DFT results

| formula | system | functional | remark | average Cu–Cl bond length between deposited atoms and the substrate [Å] |
|---|---|---|---|---|
| face-centered cubic Cu(100) with randomly deposited, annealed Cl at an areal density of 3.9 atoms/nm² | 2 structures sampled and averaged, surface repeat unit of 102 Å² | r²SCAN | the samples are probably one ordered structure | 2.46 |